At the LAK on r²SCAN geometries level, AlP (F-43m) with Ge on 3.12% of the P sites (7.6×10²⁰ cm⁻³) (periodic array of neutral dopants, at the undoped r2SCAN lattice, site symmetry -43m, no spin-orbit coupling) (remark: not checked against measurements; another form is close in energy, and other methods may prefer it; its carriers are neither clearly free nor bound) shows a doping-induced conduction band edge shift (aligned at the host cores) of 0.031 eV, a band-unfolding weight of the CBM state of 99 %, a Ge character of the CBM of 1.1 % and a spin splitting at the bottom of the conduction band (E_minority − E_majority) of 0.006 eV.

According to harmonic transition-state theory on rev-vdW-DF2, the reaction MoCp(CO)2(NO)* → Mo(cyclo[CCHCHCHCH])(CO)2(NO)* + H* on Mo(111) (remark: this method missed its lab check on barriers; an adsorbate's ring lies on the surface, and has nearly left its metal; the barrier may be too low, as DFT didn't follow the whole path; it probably has a faster way to split) has a log10(k1/s⁻¹), forward step, T = 200 °C of 4.9, a log10(k1/s⁻¹), forward step, T = 300 °C of 6.5 and a log10(k1/s⁻¹), forward step, T = 400 °C of 7.6.

According to r2SCAN, an O atom (bonded to 2 In and 1 Zn; 3.70 Å from the defect) at an O vacancy holding one H (charge +1; as H on metal; the missing O was bonded to 3 In and 1 Zn; nearest metals In at 2.1 Å, In at 2.2 Å, In at 2.6 Å, Zn at 3.3 Å and In at 3.4 Å) in amorphous In-Zn-O with In:Zn = 5:1 (remark: not checked against measurements; a learned potential made the glass; without the cell's charged background, about 0.2 eV higher per unit of positive charge; with the core hole its sign may differ) has an O 1s binding energy shift in the initial-state approximation, relative to the O mean in the pristine film of 0.21 eV and an initial-state oxygen 1s core-electron binding energy minus that of the same atom without the defect of -0.01 eV.

At the r2SCAN level, cubic SrTiO₃ (Pm-3m) with a 6.25% Sb fraction on the Ti sublattice (1.0×10²¹ cm⁻³) (periodic array of neutral dopants, at the undoped r2SCAN lattice, no spin-orbit coupling) (remark: the same calculation in HSE06 missed its lab check; forms that distort the whole host were lower) shows an EF − E_VBM of 2.618 eV, an electron optical effective mass of 0.774 m_e and a bare plasma energy of 1.37 eV.

According to r²SCAN on HSE06 geometries, Ge on Zr's site next to Nb on Zr's site in monoclinic ZrO2 (P21/c) (charge -2, spin 1/2, about C1 symmetry, nucleus: O with 3 Zr at 2.12 to 2.31 Å, 1 Nb at 2.18 Å and 1 O at 2.42 Å, 2.18 Å from the atom with the most spin) (remark: in a test radical the isotropic part was over 25% off the all-electron value) has an isotropic part of the ¹⁷O hyperfine tensor of -2.95 MHz and an anisotropic part b of the ¹⁷O hyperfine interaction (A∥ = a_iso + 2b) of -3.60 MHz.

At the harmonic transition-state theory on optB88-vdW//rev-vdW-DF2 level, the reaction Rh(C2H4)2(acac)* + O* → Rh(CH3C(O)CHC(CH2)O)(C2H4)2* + OH* on Rh(100) (acac: acetylacetonate) (remark: the same calculation in rev-vdW-DF2 missed its lab check on barriers) shows a log10(kf/s⁻¹) at 200 °C, per site at unit coverages of 2.9, a log10(kf/s⁻¹) at 300 °C, per site at unit coverages of 4.6, a log10(kf/s⁻¹) at 400 °C, per site at unit coverages of 5.7 and a log10 of the reverse rate constant in s⁻¹ at 300 °C, per site at unit coverages of -1.2.

According to PBE0-D3(BJ)//ωB97X-D3(BJ), the reactant complex of the gas-phase protolysis TaH3Cp2 + CH3C(O)OH → TaH3(CH3C(O)O)Cp + CpH (singlet) (remark: not checked against measurements) has a relative enthalpy at 298 K (vs. separated reactants) of -39.1 kJ/mol.

According to optB88-vdW on rev-vdW-DF2 geometries, an ordered monolayer of the carboxylic acid C12H22O2 (R-COOH → RCOO* + ½ H2, R = undec-10-enyl) on bare W(110) substrate (3.54 molecules per nm², 1 per cell) (remark: not checked against measurements; a carboxylate has bent over, and binds through its carbon too) has a SAM formation energy per molecule vs the unfunctionalized surface and gas-phase precursor (negative if exothermic) of -3.48 eV.

According to PBEsol, the band of the Si-O stretch of OH bonded to Si (mixed with the motion of the slab's own bonds; bend of OH bonded to Si; the higher in wavenumber of 2 such; one mode per cell) at the reacting site before the step B-O-H* + Hf(NMe2)4 → B-O-Hf(NMe2)3* + HNMe2 (earlier: BCl3 binds at O-H and loses Cl as HCl, then H2O replaces the grafted group's Cl with OH, releasing HCl (twice)) on hydroxylated α-cristobalite SiO₂(101) (single silanols, 4.9 OH/nm²) (1.6 nm² cell) (remark: not checked against measurements) has an absolute IR intensity A per cell (E-field perpendicular to the surface) of 1.9 km/mol.

At the PBEsol ΔSCF on r²SCAN+rVV10 geometries level, an N atom (in C8H24N4Ta; bonded to 2 C and Ta; one of 3 alike) of the adsorbed product of the step O-H* + Ta(NMe2)5 → O-Ta(NMe2)4* + HNMe2 on hydroxylated monoclinic HfO2(-111), with 2.3 terminal OH, 2.3 bridging OH and 2.3 H2O per nm² (coverage 0.76 per nm²) (remark: its lab check passed, but had no case like this; the product may have lower forms) shows a N 1s binding energy (referenced to the vacuum level of the adsorbate-free surface, calibrated to one measured line) of 402.79 eV.

At the r²SCAN-D4/SMD//B3LYP-D4 level, the Si-O bond of Si(OH)₂-O in the Si(OH)₂O(SiH₂O)₄ ring broken by aqueous H₂F₃⁻, as a cluster model of SiO₂ (3 further explicit waters, etchant at 1 mol/L, associative path) (remark: this method missed its lab check) shows a maximum Gibbs energy rise from the reactants or any minimum to a later transition state at 25 °C of 33.1 kJ/mol and a base-10 logarithm of the per-bond Eyring rate in s⁻¹ at 25 °C and an etchant concentration of 1 mol L⁻¹ of 7.0.

According to PBEsol with a finer k-mesh on r²SCAN+rVV10 geometries, a short-circuited TiN(111)/HfO₂(001)/TiN(111) capacitor with a polar Pca2_1 film and Ti-terminated electrodes (8 cation planes thick, rock-salt TiN strained to fit the film, abrupt single-domain model, polarization counted from cubic fluorite, with 1/2 O added for each outermost cation at its top interface, at the bottom electrode) (remark: the same calculation in r2SCAN+rVV10 missed its lab check; includes any change in the interface's bonding) has an electron barrier with polarization pointing away from the electrode minus that with it pointing toward the electrode of -0.24 eV.

According to rev-vdW-DF2, an ordered monolayer of the alcohol C10H5F17O (R-OH → RO* + H*, R = 1H,1H,2H,2H-perfluorodecyl, H* on a surface anion) on bare tetragonal SrTiO3(001), SrO-ended (3.3 molecules per nm², 1 per cell) (remark: this kind of calculation missed its lab check; such changes were mostly too negative) has a ΔΦ (vacuum level shift, no band bending) of 2.32 eV.

At the r2SCAN level, a Zn atom (bonded to 4 O; 3.05 Å from the defect) at an O vacancy (charge +2; the missing O was bonded to 1 Ga and 2 Zn; nearest metals Zn at 2.1 Å, Zn at 2.3 Å, Ga at 2.9 Å, Zn at 3.1 Å and Zn at 3.2 Å) in a-In–Ga–Zn–O with cation ratio In:Ga:Zn = 1:1:4 (remark: not checked against measurements; a learned potential made the glass; without the cell's charged background, about 0.2 eV higher per unit of positive charge; with the core hole its sign may differ) shows a Zn 1s binding energy shift in the initial-state approximation, relative to the Zn mean in the pristine film of 0.12 eV and an initial-state zinc 1s core-electron binding energy minus that of the same atom without the defect of -0.07 eV.

At the LAK on r²SCAN geometries level, an In atom (bonded to 6 O; 3.49 Å from the defect) at interstitial H (charge -1; as a hydroxyl; nearest metals Zn at 2.2 Å, In at 2.3 Å, In at 2.4 Å, In at 2.6 Å and Zn at 2.7 Å) in amorphous In-Zn oxide (In:Zn = 2:1) (remark: such values missed their lab check, which had only other elements; a learned potential made the glass; it may ionize in a larger cell; metals trap two of the electrons, and in HSE06 such forms are almost never as stable as charge +1; includes a lasting rearrangement of the glass) shows a QCC C_Q for In-115 of 144 MHz.

At the HSE06 level, W incorporated on the In sublattice neighboring the F interstitial (W_{In}–Fᵢ) in InGaZnO₄ (IGZO) (P2/m, monoclinic) (Ga and Zn ordered in rows, charge +1, spin 1/2, on the In site with 6 O at a mean 2.19 Å, about Cs symmetry, nucleus: W with 6 O at 1.74 to 2.08 Å, part of the defect and with the most spin) (remark: transition-metal guests' couplings missed their lab check; sensitive to the k-mesh; much of the isotropic part may be the PAW potential's error; the PAW potential made test molecules' isotropic parts too large; the orbital term is left out, and may be large; the isotropic part lacks core polarization; in a test radical the isotropic part was over 25% off the all-electron value) shows a ¹⁸³W hyperfine tensor principal value of smallest magnitude of -98.1 MHz, a ¹⁸³W hyperfine tensor principal value of intermediate magnitude of -109 MHz and a ¹⁸³W principal hyperfine coupling constant of largest magnitude of -206 MHz.

At the r2SCAN level, an In atom (bonded to 6 O; 3.80 Å from the defect) at interstitial H (charge -1; as H on metal; nearest metals Zn at 1.6 Å, In at 2.3 Å, In at 2.6 Å, Zn at 3.7 Å and Ga at 3.7 Å) in a-In–Ga–Zn–O with cation ratio In:Ga:Zn = 3:1:1 (remark: such values missed their lab check, which had only other elements; a learned potential made the glass; usually not the lowest form at this charge; includes a lasting rearrangement of the glass) shows a QCC C_Q for In-115 of -174 MHz and a quadrupolar asymmetry parameter ηQ of 0.56.

According to r²SCAN+rVV10, one CH4 molecule in vitreous GeS₂ (remark: not checked against measurements; a learned potential made the glass; in some cells the top is approximate, as no saddle converged, or what the saddle joins is unconfirmed, or the barrier is only a lower bound for its path, or one of the path's saddles is unconfirmed, so the barrier may be too low) has a median activation energy of permeability for 5 model cells (peak of the lowest-barrier path across the glass, gas-phase reference) of 0.60 eV, a gas permeation activation barrier with zero-point vibrational energy (free gas to the highest point on the easiest path through the amorphous matrix, median for 5 cells) of 0.65 eV, an overall diffusion barrier along the optimal minimum-energy path (MEP) through the glass, referenced to the lowest-energy site (5-cell median) of 0.83 eV and a diffusion barrier including zero-point energy, from the lowest-energy site to the top of the easiest path through the glass (median over 5 cells) of 0.88 eV.

At the rev-vdW-DF2 level, Ta(CH₃)₃(NH)Cl₂_ad + H_ad → Ta(CH₃)₂(NH)Cl₂_ad + CH₄_ad on TaN(101̄1) (ε phase, N-terminated) (remark: this method missed its lab check; the path may rise further; a lower path, on which other bonds change too, may exist; only an estimate, as no saddle converged) shows an activation barrier from reactants adsorbed at infinite separation of 1.77 eV.

According to HSE06 + one-dimensional multiphonon theory, Cl incorporated on the S sublattice (Cl_{S}) in tungstenite (tungsten disulfide) (P6₃/mmc, hexagonal) (net spin 0 μB at charge +1 and 1 μB at charge 0) (remark: such values missed their lab check badly, and real capture can be far faster) has a direct MPE hole capture cross section at 300 K (initial charge 0) of 2.7e-20 cm², a direct MPE hole capture cross section at 150 K (initial charge 0) of 8.3e-23 cm², a direct MPE hole capture cross section at 450 K (initial charge 0) of 5.6e-19 cm², a Cp (300 K, direct multiphonon capture, defect charge q = 0 before capture) of 4.1e-13 cm³/s and an Ea(σp) near 300 K, q = 0 before capture of 0.21 eV.

According to r2SCAN, an O atom (bonded to 3 Ga; 2.83 Å from the defect) at an O vacancy with one H 2.3 Å away (charge -1; as H on metal; the missing O was bonded to 2 Ga and 1 Zn; the metals nearest to the vacant site are Zn at 1.2 Å, Ga at 1.7 Å, Ga at 2.5 Å, Ga at 3.0 Å and Ga at 3.1 Å) in amorphous Ga-Zn oxide (Ga:Zn = 2:1) (remark: such values missed their lab check; a learned potential made the glass; metals trap two of the electrons) has a nuclear quadrupole coupling constant C_Q of ¹⁷O of 6.58 MHz and a quadrupolar asymmetry parameter ηQ of 0.22.

At the LDA level, a bilayer of boron phosphide on MoSSe (S-Mo-Se from the bottom) in AbA Cb stacking (sites lettered from the bottom, anions in capitals, strained to a common lattice) (remark: not checked against measurements) shows a ΔE w.r.t. AbA Ba stacking of -26.76 meV per unit cell, a van der Waals gap (distance between facing atomic planes) of 3.267 Å, a Δφ (electrostatic potential in vacuum, above minus below) of 909.6 mV, a wavenumber of the rigid-layer shear mode of 30.5 1/cm and a layer-breathing mode (LBM) frequency for rigid layers of 57.8 1/cm.

At the HSE06 level, interstitial H in amorphous Ga-Zn oxide (Ga:Zn = 1:1) (mean over 8 sites with 1 Ga + 1 Zn around the site, Fermi level at the conduction band minimum, against ½H2) (remark: a learned potential made the glass; not checked against measurements) shows a defect formation energy ΔEf(q = -1) with q = -1 limited to hydride geometries of 0.70 eV.

At the r²SCAN ΔSCF level, a random atom in a-In–Ga–Zn–O with cation ratio In:Ga:Zn = 2:1:3 (defect-free) (remark: not checked against measurements; a learned potential made the glass) shows a mean O 1s binding energy of 56 sites minus that of all O atoms in the defect-free film of 0.02 eV, an O 1s core-level shift (CLS) from the mean O 1s BE of the defect-free film, minimum across 56 sites of -1.12 eV, an O 1s BE shift vs. the defect-free film's O mean (highest of 56 sites) of 0.82 eV, an intersite spread in the chemical shift of the O 1s photoelectron binding energy (1σ, 56 sites) of 0.40 eV, a mean core-level binding-energy shift ΔEB of O 1s (3 sites bonded to 1 Ga and 2 Zn, zero at the O average of the defect-free film) of -0.06 eV and a mean core-level binding-energy shift ΔEB of O 1s (3 sites bonded to 1 Ga and 3 Zn, zero at the O average of the defect-free film) of 0.38 eV.

According to r²SCAN with semicore states, an O atom (bonded to 3 In at 2.09 to 2.16 Å) (the lower in coupling of 2 such) in amorphous-phase In₂O₃ (defect-free, quenched sample 7) (remark: such values missed their lab check; a learned potential made the glass; the sign means little, as η is near 1) has a nuclear quadrupole coupling constant C_Q of ¹⁷O of -3.20 MHz.

According to rev-vdW-DF2, the reaction CoCp2* → Co(Cp)* + (Cp)* on Co/Si-terminated CoSi(100) precovered with 14.1 Si per nm² (1.56 nm² cell) (remark: DFT didn't follow the whole path) has a transition-state Co–C bond length for the bond being broken of 2.54 Å, a transition-state imaginary-mode wavenumber with immobile slab atoms, sign dropped of 226 1/cm, a net adsorbate charge at the transition state from Bader analysis of -0.98 e and a zero-point energy correction to the forward activation energy of -0.09 eV.

At the optB88-vdW on rev-vdW-DF2 geometries level, an ordered monolayer of the carboxylic acid C7H5F9O2 (R-COOH → RCOO* + H*, R = 1H,1H,2H,2H-perfluorohexyl, H* on a surface anion) on alpha-phase Al₂O₃ with a clean exposed (0001) plane (2.04 molecules per nm², 2 per cell) (remark: this kind of calculation missed its lab check; such changes were mostly too negative; includes a rearrangement of the surface; a surface atom has sunk, which raises the work function, and another form may be as low) shows a ΔΦ (vacuum level shift, no band bending) of -0.31 eV.

According to r2SCAN, Cd incorporated on the Si sublattice (Cd_{Si}) in 4H-silicon carbide (P6₃mc, hexagonal) (4H polytype, hexagonal (h) Si site, charge +1, 3 unpaired electrons) has an on-site IFC of Cd (softest axis) of 12.1 eV/Å², an on-site force constant of Cd along the intermediate principal axis of 12.6 eV/Å² and a largest eigenvalue of the on-site force-constant matrix of Cd of 12.6 eV/Å².

At the r2SCAN level, an O atom (neighbours Zn at 1.90 Å (which has 4 O), Zn at 1.94 Å (5 O), In at 2.23 Å (5 O); 2.6 Å from the defect) at interstitial H (charge -1; as H on metal; nearest metals Zn at 1.6 Å, In at 2.0 Å, Zn at 2.7 Å, Zn at 2.8 Å and Zn at 3.1 Å) in a-In–Ga–Zn–O with cation ratio In:Ga:Zn = 4:2:3 (remark: not checked against measurements; a learned potential made the glass; usually not the lowest form at this charge; includes a lasting rearrangement of the glass; without the cell's charged background, about 0.2 eV higher per unit of positive charge; with the core hole its sign may differ) shows an O 1s binding energy shift in the initial-state approximation, relative to the O mean in the pristine film of -0.85 eV and an initial-state oxygen 1s core-electron binding energy minus that of the same atom without the defect of -0.81 eV.

At the r²SCAN-D4/SMD//B3LYP-D4 level, aqueous-phase Si–N bond breaking by HF in silicon nitride modeled by the SiF₃-NHSiH₃ cluster (2 further explicit waters, etchant at 1 mol/L, associative path) (remark: this method missed its lab check) shows a Gibbs free energy of the product complex relative to the separated reactants at 25 °C of -64.7 kJ/mol.

At the r2SCAN level, a Zn atom (bonded to 5 O; 3.54 Å from the defect) at an O vacancy holding one H (charge -1; as H on metal; the missing O was bonded to 1 Ga and 2 Zn; nearest metals Zn at 1.3 Å, Zn at 2.0 Å, Ga at 2.7 Å, Ga at 3.2 Å and Ga at 3.4 Å) in amorphous Ga-Zn-O with Ga:Zn = 1:2 (remark: not checked against measurements; a learned potential made the glass; metals trap two of the electrons, and in HSE06 such forms are almost never as stable as charge +1; without the cell's charged background, about 0.2 eV higher per unit of positive charge; with the core hole its sign may differ) shows a Zn 1s binding energy shift in the initial-state approximation, relative to the Zn mean in the pristine film of -0.13 eV and an initial-state zinc 1s core-electron binding energy minus that of the same atom without the defect of 0.00 eV.

According to r²SCAN on HSE06 geometries, Ag on Si's site in zinc-blende SiGe (F-43m) (an ordered alloy, charge -2, spin 1/2, about C1 symmetry, nucleus: Ag with 4 Ge at 2.44 to 2.49 Å, part of the defect, 2.49 Å from the atom with the most spin) (remark: transition-metal guests' couplings missed their lab check; the orbital term is left out, and may be large) has an axial component b of the ¹⁰⁷Ag hyperfine tensor (A∥ = A_iso + 2b) of -13.7 MHz.